Compound & Symmetry & System & Theory & Remark & Result \\
\hline
HfCoNiSi₃ & R3m, no. 160 & at p = 2 GPa & PET-OMat-S (machine-learned potential) & - & volume 14.4 Å³ per atom \\
ZrAgSn & P6₃mc, no. 186 & - & r2SCAN & - & formation energy -0.31 eV per atom \\
ScAuO₂ & R3̄m, no. 166 & - & r2SCAN & - & mean electron effective mass 0.63 electron masses \\
LaC & I4/mmm & - & r2SCAN & - & formation energy 0.13 eV per atom \\
Rh₇Ga & Fm3̄m, no. 225 & [001] axis strained uniaxially by +1.6% & PBEsol & - & density of states within about 0.2 eV of the Fermi level 1.042 states/eV per atom; energy relative to the unstrained cell 2.925 meV/atom; uniaxial stress, positive in tension 4.246 GPa \\
OsB (osmium monoboride) & I4₁md, no. 109 & - & r2SCAN+D3(BJ)-ATM & - & resistivity times mean free path, ρλ (in the basal plane) 9.661 10⁻¹⁶ Ω m²; resistivity times mean free path, ρλ (along c) 8.327 10⁻¹⁶ Ω m² \\
Ce₂PdZnO₆ & R3̄, no. 148 & - & MACE-MPA-0+D3(BJ) (machine-learned potential) & doubtful: the cell is unstable against strain in DFT & elastic constant C11 129.3 GPa; elastic constant C12 171.6 GPa; elastic constant C13 25.75 GPa; elastic constant C33 92.44 GPa; elastic constant C44 2.70 GPa \\
Al3Ni2 & Immm & +1% biaxial strain in the (100) plane & r2SCAN+rVV10 & - & calculated band gap 0.00 eV \\